Calculated properties

According to SevenNet-l3i5 (machine-learned potential), monoclinic SnSiGe [No. 8] (+0.8% biaxial strain parallel to (100)) has a volume of 26.1 Å³ per atom.

According to DFT (PBEsol), ScCu2InO4 [P-3m1] (+1% biaxial strain in the (0001) plane) has an energy relative to the unstrained cell of 1.632 meV/atom and a mean in-plane stress, positive in tension of 2.004 GPa.

At the DFT (PBEsol) level, cubic perovskite SrTaO3 [Pm-3m] shows a bulk modulus of 200 GPa.

According to DFT (r2SCAN), orthorhombic Zn3Ni3Ge2 [No. 25] has a volume of 12.7 Å³ per atom.

At the DFT (LDA) level, orthorhombic InSbTe3 [No. 71] (at 4 GPa) shows a volume of 28.1 Å³ per atom.

According to DFT (r2SCAN), orthorhombic HfSnO4 [No. 65] (using the SnGeO4 cell parameters) has a calculated smallest direct gap of 4.006 eV.

According to PET-MAD-S 1.6+D3(BJ) (machine-learned potential), trigonal Ga3PAs2 [No. 156] (using the In3PAs2 cell parameters) has an elastic constant C44 of 31.04 GPa, a Poisson's ratio (Hill average) of 0.042, a longitudinal speed of sound in a polycrystal of 4.161 km/s, a transverse speed of sound in a polycrystal of 2.876 km/s and an elastic Debye temperature of 310.2 K.

At the rigid-ion Morse (force field) level, Sn2GeSiO8 [Cmmm] (-1.5% biaxial strain in the (010) plane) shows a volume of 10.1 Å³ per atom.